Calculated properties

1. (2×1) oxygen-covered W(110) surface at half-monolayer coverage in threefold sites, reaction AlMe3 → AlMe2* + Me* (dissociative adsorption), surface supercell of 1.13 nm²: r2SCAN+rVV10 (remark: a more strongly bound state lies off this path) zero-point correction to the adsorption energy before reaction 0.03 eV
2. monoclinic ZrO2 (P21/c), Ir on Zr's site, charge 0, spin 1/2, about C1 symmetry, nucleus: O with 1 Ir at 1.98 Å and 2 Zr at 2.08 to 2.11 Å, 1.98 Å from the atom with the most spin: r2SCAN on HSE06 geometries quadrupole coupling eQVzz/h of ¹⁷O -5.30 MHz, net spin on the atom (in its Voronoi cell) 0.023 electrons
3. ruthenium metal (P63/mmc), defect pair formed by two off-centre Cl-on-Ru substitutionals, 96-site supercell, 2.84 Å apart on lattice sites 2.71 Å apart, no shared host neighbours, each Cl beside 3 Ru: PBEsol on rescaled r2SCAN geometries (remark: the same calculation in r2SCAN missed its lab check on indium's pairs in Cu and Ag; may include binding to the vacancy beside Cl) binding energy (positive if they attract) 1.030 eV
4. Al2SbAs (P-4m2), Se on As's site, an ordered alloy, with the pure elements as reservoirs: DFT-HSE06 (remark: not checked against measurements) formation energy with Fermi level in mid gap -0.24 eV, most stable charge with Fermi level in mid gap 1 e, formation energy with Fermi level at valence band top (charge +1) -0.92 eV
5. a free-standing (101) film of 8 cation layers cut from polar orthorhombic (Pca21) Hf0.5Zr0.5O2, polar axis c, Hf and Zr in alternate planes, with 1 × (O added as a peroxide) on each face per 37 Å² cell: PBEsol on r2SCAN+rVV10 geometries (remark: not checked against measurements; includes the effect of the field from its faces' net charge; the bare film is only metastable; it may have no barrier to the lower form; only metastable) energy change from the bare film (per O added as a peroxide, taking up O2, negative if favorable) -0.464 eV
6. amorphous In-Ga-O with In:Ga = 1:2, O atom (bonded to 1 In and 2 Ga; 2.42 Å from the defect) at interstitial H (charge -1; as H on metal; nearest metals Ga at 1.6 Å, In at 2.5 Å, Ga at 2.7 Å, Ga at 2.8 Å and In at 3.5 Å): LAK on r2SCAN geometries (remark: such values missed their lab check; a learned potential made the glass; usually not the lowest form at this charge; includes a lasting rearrangement of the glass) quadrupole coupling C_Q of ¹⁷O 6.21 MHz
7. GaAs (F-43m) with a substitutional lead concentration of 1.4×10²¹ cm⁻³ (6.25% of the gallium sublattice), non-SOC calculation, ordered array of neutral impurities, host at its undoped r2SCAN lattice constants: TASK on r2SCAN geometries (remark: not checked against measurements) computed band gap of the undoped host 1.537 eV
8. hafnium (P6₃/mmc, no. 194), interstitial C (Cᵢ) diffusion: r2SCAN+rVV10 on rescaled r2SCAN geometries (remark: the same calculation in r2SCAN missed its lab check on diffusivities) migration barrier for diffusion in three dimensions (without zero-point energy) 2.91 eV, migration barrier for diffusion in three dimensions (with zero-point energy from r2SCAN) 2.88 eV
9. MoO₂Br(ads) → MoOBr(ads) + O(ads) on Si-terminated Mo₅Si₃(110): RPBE//rev-vdW-DF2 (remark: the barrier may be far too high, as the top wasn't joined to the reactant; no saddle, as the path falls straight to the products) energy of the proposed path's top above the adsorbed reactant 0.13 eV
10. amorphous multicomponent oxide with In, Ga and Zn cations in a mole ratio of 1:2:1, O atom (bonded to 1 In and 3 Ga; 3.38 Å from the defect) at an O vacancy with one H 2.3 Å away (charge -1; as H on metal; the missing O was bonded to 1 In, 2 Ga and 1 Zn; the metals nearest to the vacant site are Ga at 1.6 Å, In at 1.7 Å, Ga at 2.5 Å, Zn at 2.6 Å and In at 3.7 Å): HSE06 on r2SCAN geometries (remark: such values missed their lab check; a learned potential made the glass; metals trap two of the electrons, and in HSE06 such forms are almost never as stable as charge +1) quadrupole coupling C_Q of ¹⁷O 4.06 MHz
11. hydrogenated amorphous silicon, with 10% H (modelled as H12Si108), reaction Si-H + CH3OH → Si-OCH3 + H2 of one molecule with one Si-H bond, at one 1.49 Å bond picked as typical, with the attacked Si bonded to 1 H and 3 Si, and the leaving H to 1 Si, with the molecule beside it, before it reacts: r2SCAN+rVV10 (remark: a learned potential made the glass) Bader charge of the attacked Si 0.60 e, Bader charge of the leaving H -0.64 e, Bader charge of the molecule's O -1.19 e, Bader charge of the transferred H 0.60 e
12. amorphous In-Zn oxide (In:Zn = 1:3), O atom (bonded to 1 In and 2 Zn; 3.81 Å from the defect) at two interstitial H from a split H2 (charge 0; as one H on metal and a hydroxyl; the metals nearest to either H are Zn at 1.6 Å, Zn at 2.3 Å, Zn at 2.4 Å, Zn at 2.4 Å and Zn at 2.6 Å): DFT-r2SCAN (remark: not checked against measurements; a learned potential made the glass; with the core hole its sign may differ) initial-state O 1s binding-energy shift (relative to its element's mean in the defect-free film) -0.19 eV, initial-state O 1s binding-energy shift (relative to the same atom without the defect) 0.09 eV
13. (101) surface of α-cristobalite SiO₂ with 4.9 Q³ silanols per nm², reaction O-GaMe2* + Me2NNH2 → O-GaMe(NHNMe2)* + CH4 (co-reactant's ligand exchange; following O-H* + GaMe3 → O-GaMe2* + CH4; the grafted Ga is bonded to one O and one OH of the surface), simulation cell of area 1.63 nm²: transition-state theory on r2SCAN+rVV10 (remark: this method missed its lab check on barriers) log10 of the rate constant of crossing the barrier in s⁻¹ (from the adsorbed state, 100 °C) -2.9, log10 of the rate constant of crossing the barrier in s⁻¹ (from the adsorbed state, 200 °C) 0.2, log10 of the rate constant of crossing the barrier in s⁻¹ (from the adsorbed state, 300 °C) 2.2, log10 of the rate constant of crossing the barrier in s⁻¹ (from the adsorbed state, 400 °C) 3.6
14. zirconium (P6₃/mmc, no. 194), interstitial Ir (Irᵢ) diffusion: DFT-r2SCAN (remark: this method missed its lab check; a lower path may be missing) energy of the highest saddle above the substitutional guest 1.07 eV
15. (001)-oriented ferroelectric PbZr₀.₅Ti₀.₅O₃ film (P4mm) sandwiched between short-circuited TiC(001) electrodes, 16 cation planes thick, ending in (Zr,Ti)O2 below and PbO above, ordered alloy, rock-salt TiC strained to fit the film, abrupt single-domain model, polarized toward the top interface: r2SCAN+rVV10 (remark: the same calculation in HSE06 missed its lab check; the electrode is strained by up to 7.7%; carriers spilled into the film in r2SCAN+rVV10, so barriers and fields reflect a pinned band edge, not the interface) electron barrier (interface that the polarization points away from) 0.97 eV, electron barrier (interface that the polarization points toward) -0.20 eV, hole barrier (interface that the polarization points away from) 1.85 eV, hole barrier (interface that the polarization points toward) 3.02 eV
16. hydroxylated (1̄11) face of monoclinic-phase HfO₂ bearing 2.3 terminal and 2.3 bridging OH groups per square nanometer, O atom (in C2H6GaO; bonded to H and Ga, and to Hf of the surface) of the adsorbed product of the step O-GaEt2* + H2O → O-GaEt(OH)* + C2H6 (earlier: GaEt3 binds at O-H and loses Et as C2H6), surface concentration Γ = 0.76 nm⁻²: r2SCAN ΔSCF on r2SCAN+rVV10 geometries (remark: not checked against measurements; the product may have lower forms) core-level O 1s binding-energy shift (relative to O bonded to 2 H in gaseous H2O) -2.72 eV, initial-state part of the O 1s shift (relative to O bonded to 2 H in gaseous H2O) 0.42 eV, final-state (screening) part of the O 1s shift (relative to O bonded to 2 H in gaseous H2O) -3.14 eV
17. 2D PbGeS₂ (SnS prototype), top Ge+S, bottom Pb+S, polar input structure, geometry optimized: DFT-PBEsol (remark: not checked against measurements) lattice constant along the armchair axis 4.202 Å, lattice constant along the zigzag axis 3.932 Å, thickness between its outer atomic planes 2.69 Å, polar displacement of the metals along the armchair axis 0.310 Å, in-plane 2D polarization 262 pC/m, electrostatic potential step (vacuum above minus below) -1.213 V
18. gaseous HfEt, name: ethylhafnium: binary-encounter-Bethe (BEB) theory on Hartree-Fock orbitals with an ωB97M-V threshold (remark: not checked against measurements; its ionization threshold is unsure) electron-impact ionization rate coefficient (Maxwellian electrons, kT = 2 eV) 2.8e-15 m³/s, electron-impact ionization rate coefficient (Maxwellian electrons, kT = 3 eV) 1.1e-14 m³/s
19. gallium(III) arsenide, complex formed by a N dopant on an As site and a Si dopant on a Ga site, charge 0, spin 1/2, about Cs symmetry, nucleus: Ga with 1 N at 2.14 Å and 3 As at 2.49 to 2.52 Å, 3.3 Å from the atom with the most spin: DD-PBE0 on HSE06 geometries (remark: this charge is never the stable one; probably depends on the cell's size) net spin on the atom (in its Voronoi cell) 0.032 electrons
20. β-PbF2(111), reaction PbH2* → Pb vacancy + PbH2(g) at a top Pb atom (originally bonded to 7 F), 1.35 nm² cell: ωB97M-V//r2SCAN+rVV10 (remark: not checked against measurements; a state may be metastable; may include a rearrangement of the surface; the vacancy's form may be peculiar to r2SCAN+rVV10) desorption energy of the etch product 1.62 eV
21. bare (010) β-Ga₂O₃, surface O atom (bonded to Ga, and to Si of the adsorbate; 1.2 Å above the adsorbate-free surface's top heavy atom) beside reacted Si2Cl6 (split into Cl4Si2 (on O) and 2 × Cl (on Ga)), surface concentration Γ = 0.73 nm⁻²: HSE06 ΔSCF on r2SCAN+rVV10 geometries (remark: its lab check passed, but had no case like this; the surface is metastable, as it has a lower form; other products may be lower) core-level O 1s binding energy (from the vacuum level of the adsorbate-free surface, calibrated to one measured line) 536.47 eV, core-level O 1s binding-energy shift (relative to the substrate's own line) 0.18 eV
22. amorphous InGaZnO₄ with a low mass density of 4.75 g cm⁻³, O atom (bonded to 2 In and 1 Zn; 3.14 Å from the defect) at an O vacancy with one H 4.1 Å away (charge +1; as H on metal; the missing O was bonded to 2 Ga and 1 Zn; the metals nearest to the vacant site are Zn at 2.0 Å, Ga at 2.5 Å, Ga at 3.3 Å, In at 3.6 Å and In at 3.7 Å): HSE06 on r2SCAN geometries (remark: such values missed their lab check; a learned potential made the glass; includes a lasting rearrangement of the glass) quadrupole coupling C_Q of ¹⁷O 6.31 MHz
23. MoOBr₂ adsorbed on a silicon-terminated Mo₃Si(110) slab precovered with 11.8 oxygen atoms per nm², A = 1.35 nm²: rev-vdW-DF2 (remark: the surface itself rearranges; the layer rearranges into a higher form than its reference, and a lower one may exist; the layer has a lower arrangement that the search missed) Mo-O bond length within the adsorbate 1.89 Å
24. clean RuO₂(110), ordered monolayer of the phosphonic acid C12H27O3P (R-PO(OH)2 → RPO3H* + H*, R = dodecyl, H* on a surface anion): r2SCAN+rVV10 on rev-vdW-DF2 geometries (remark: not checked against measurements; r2SCAN+rVV10's magnetism here may be an artefact; a small difference, which magnifies errors; at one density or more, a proton has passed between the heads, so the equation gives their average form; at one density or more, without spin, though the layer may be magnetic) reaction energy per added molecule (on going from 2.55 to 3.40 per nm², negative if favourable) -2.7 eV
25. hydroxylated (0001) surface of α-Al₂O₃ with a bridging OH density of 15.3 nm⁻², Al atom (bonded to 3 O, and to O of the surface) of intact adsorbed Al(OMe)3, surface concentration Γ = 0.73 nm⁻²: PBEsol ΔSCF on r2SCAN+rVV10 geometries (remark: not checked against measurements) core-level Al 2p3/2 binding-energy shift (relative to Al bonded to 3 O in gaseous Al(OMe)3) -1.93 eV
26. θ-CuAl₂ symmetric tilt grain boundary (101)[010] with substitutional Cl on Cu sites, areal solute density 1.08 atoms/nm²: RPBE (remark: not checked against measurements; a lower structure of the clean boundary exists) segregation energy from the same sort of site in bulk CuAl2 (negative if bound) (most stable site) -1.05 eV
27. Mg-Si co-doped wurtzite GaN with 16.7% Mg and 16.7% Si on the cation sites, (0001) film, biaxial strain ε = -2%, one Ga₃₂Mg₈Si₈N₄₈ quasirandom cell, lowest-lying unconstrained +P to −P path found, 48 f.u.: r2SCAN+rVV10 volume per cation site (at the transition state) 22.08 Å³, c/a ratio (at the transition state) 1.709, computed band gap (at the transition state) 2.27 eV
28. unpassivated (110) face of rutile-structured TiO₂, ordered monolayer of the phosphonic acid C4H11O3P (R-PO(OH)2 → RPO3H* + H*, R = butyl, H* on a surface anion), 3.49 molecules/nm², 2 per cell: BEEF-vdW on rev-vdW-DF2 geometries (remark: this kind of calculation missed its lab check; sensitive to the slab's thickness; such changes were mostly too negative; protons moved, so the layer isn't quite the equation's product) change in work function on coating (the step in the vacuum level, with no band bending) -1.38 eV
29. interstitial Nb atom in amorphous hydrogenated silicon carbonitride, a-SiCN:H, containing 39 at.% H, mean over the most stable site of each cell: DFT-r2SCAN (remark: not checked against measurements; the glass is a bond-switching model) transition level above valence band (+2/+1) 0.63 eV, transition level above valence band (+1/0) 1.40 eV
30. gas-phase proton-transfer reaction Al(CH₃)ClI + HI → AlClI₂ + CH₄: transition-state theory with Eckart tunneling on ωB97M-V//ωB97X-D3(BJ) (remark: this method missed its lab check on rates) log10 of the rate constant in cm³ molecule⁻¹ s⁻¹ (100 °C, high-pressure limit) -18.4, log10 of the rate constant in cm³ molecule⁻¹ s⁻¹ (200 °C, high-pressure limit) -17.5, log10 of the rate constant in cm³ molecule⁻¹ s⁻¹ (300 °C, high-pressure limit) -16.9, log10 of the rate constant in cm³ molecule⁻¹ s⁻¹ (400 °C, high-pressure limit) -16.4
31. unsupported 10-cation-layer slab model of the rutile (P42/mnm) GeO₂ (101) surface, bare surfaces: r2SCAN+rVV10 (remark: the same calculation in HSE06 missed its lab check; the k-mesh can miss a band edge) ionisation energy (from the bulk band edge, mean of both faces) 7.75 eV
32. CHNH(ads) → HCN(ads) + H(ads) on Al-terminated NiAl(100): r2SCAN+rVV10//rev-vdW-DF2 (remark: the same calculation in rev-vdW-DF2 missed its lab check) activation barrier from the adsorbed reactant 2.25 eV